First-principles data

Compound  Space group  Functional  Remark  Alloy formation energy referenced to the Im3̄m phases of tantalum and titanium [meV atom⁻¹]
TaTi  Pm3̄m, No. 221  PBEsol  doubtful: it includes the strain energy of another functional's geometry  52.49
Ta₃Ti  Fm3̄m, No. 225  LDA  doubtful: it includes the strain energy of another functional's geometry  17.72